According to DFT (PBEsol), AgAl4 [I4/m] has a N(E) within ~0.4 eV of E_F of 0.374 states/eV per atom.